According to DFT-LDA, a neutral Te vacancy (site 1 of 2) in In2Ga2Se3Te (space group P3m1) (48-atom cell) has a computed HOMO-LUMO gap of 0.120 eV.

According to HSE, Mn substituting for Pd (10-fold site) in a sheet of Pd5SnSe2 (1 in 20) (remark: doubtful: the moment doesn't fit the electron count, so bands are partly filled on this k-mesh) has a computed HOMO-LUMO gap of 0.000 eV, a total spin moment per cell of 2.5 μB and a maximum local spin moment of 4.252 μB.

According to PBEsol+SOC, In2Al4N5As (space group P3m1) has a computed HOMO-LUMO gap of 0.000 eV.

According to r2SCAN+D3(BJ)-ATM, N substituting for S (site 4 of 5) in W3MoS5Te3 (space group Pm) (1 in 10) has a computed HOMO-LUMO gap of 0.000 eV.

At the GGA-PBEsol level, neutral H in an interstitial position (H_i) in InGa2As2Sb (space group Cm) (36-atom cell) shows a computed HOMO-LUMO gap of 0.000 eV.

At the GGA-PBEsol level, a neutral Sb-on-Fe antisite defect (Sb_Fe) in Ca2FeSbO6 (space group P21/c) (40-atom cell) (remark: not the ground state) shows a computed HOMO-LUMO gap of 0.000 eV.

At the GGA-PBEsol level, Si substituting for Ga (next to 4 As) in In2GaAs2Sb (space group Pmm2) (1 in 4) shows a computed HOMO-LUMO gap of 0.000 eV.

According to HSE, a neutral S-on-W antisite defect (S_W) (next to 6 Te) in W2STe3 (space group Pmn21) (24-atom cell) has a computed HOMO-LUMO gap of 0.000 eV.

At the HSE level, a substitutional Sb impurity at the Sn site (Sb_Sn) (8-fold site) in Sr5Sn3 (space group Fmmm) (1 in 12) shows a computed HOMO-LUMO gap of 0.000 eV.

At the r²SCAN level, Nd substituting for La in rhombohedral LaGaO3 (space group R-3c) (1 in 6) shows a computed HOMO-LUMO gap of 2.236 eV.

At the AM05 level, a substitutional Ir impurity at the Sn site (Ir_Sn) in kesterite CZTSe (space group I-4) (20% Ir) shows a computed HOMO-LUMO gap of 0.000 eV.

According to DSH, a substitutional Pd impurity at the Cu site (Pd_Cu) (site 1 of 2) in enargite-type copper thiophosphate (1 in 12) has a computed HOMO-LUMO gap of 1.514 eV, a total spin moment per cell of 1 μB and a maximum local spin moment of 0.634 μB.